With transition-state theory on r²SCAN+rVV10, we obtain for the reaction Si-O + NH3 → Si-NH2 + H-O of one molecule with one Si-O bond in borosilicate glass (Si30B8O72 model, Si:B = 15:4) (attack on Si bonded to 4 O, cleaving one typical 1.61 Å bond to O that bridges 2 Si at 153°) (remark: not checked against measurements; the glass is a bond-switching model; other bonds change too; may be several orders of magnitude too high; no tunnelling or back reaction) a log10(r/s⁻¹) for the per-bond rate r at 25 °C and an equilibrium gas pressure of 1 bar of -23.2. Calculations on the reaction Ti-O + NH3 → Ti-NH2 + H-O of one molecule with one Ti-O bond in SrTiO3 in non-crystalline form (one site chosen for a low-lying TS, bond length 1.77 Å, attacked Ti neighbors: 5 O, leaving O neighbors: 1 Ti + 3 Sr, angles to the bond: 91°, 100°, 147°) with transition-state theory on r²SCAN+rVV10 (remark: not checked against measurements; a learned potential made the glass; other bonds change too; may be several orders of magnitude too high; the search is unsure in glasses with a metal; the attacked bond doesn't fully break; no tunnelling or back reaction) yield a log10(r/s⁻¹) for the per-bond rate r at 25 °C and an equilibrium gas pressure of 1 bar of -3.5. Calculations on the reaction La-O + H2 → La-H + H-O of one molecule with one La-O bond in amorphous La2Si2O7 (at one 2.43 Å bond picked as typical, with the attacked La bonded to 8 O, and the leaving O to 1 Si and 2 La at angles of 108° and 157° to the bond) with transition-state theory on r²SCAN+rVV10 (remark: not checked against measurements; a learned potential made the glass; other bonds change too; the search is unsure in glasses with a metal; rough, as the saddle's unstable mode wasn't resolved; the attacked bond doesn't fully break; no tunnelling or back reaction) yield a log10(r/s⁻¹) for the per-bond rate r at 400 °C and an equilibrium gas pressure of 1 bar of -7.6 and a log10(r/s⁻¹) for the per-bond rate r at 900 °C and an equilibrium gas pressure of 1 bar of -1.8. Calculations on the reaction Al-N + NH3 → Al-NH2 + H-N of one molecule with one Al-N bond in Al3O3N in non-crystalline form (at one 1.88 Å bond picked for a low transition state and for a low product, with the attacked Al bonded to 4 O and 1 N, and the leaving N to 4 Al at angles of 89°, 109° and 110° to the bond) with transition-state theory on r²SCAN+rVV10 (remark: not checked against measurements; a learned potential made the glass; other bonds change too; the search is unsure in glasses with a metal; the attacked bond doesn't fully break; no tunnelling or back reaction) yield a log10(r/s⁻¹) for the per-bond rate r at 400 °C and an equilibrium gas pressure of 1 bar of -5.1 and a log10(r/s⁻¹) for the per-bond rate r at 900 °C and an equilibrium gas pressure of 1 bar of -1.0. Calculations on the reaction Si-N + H2 → Si-H + H-N of one molecule with one Si-N bond in amorphous Hf2Si2O5N2 (at one 1.68 Å bond picked for a low transition state, with the attacked Si bonded to 2 O and 2 N, and the leaving N to 2 Si and 1 Hf at angles of 121° and 128° to the bond) with transition-state theory on r²SCAN+rVV10 (remark: not checked against measurements; a learned potential made the glass; other bonds change too; may be several orders of magnitude too high; the search is unsure in glasses with a metal; the attacked bond doesn't fully break; no tunnelling or back reaction) yield a log10(r/s⁻¹) for the per-bond rate r at 25 °C and an equilibrium gas pressure of 1 bar of -19.0.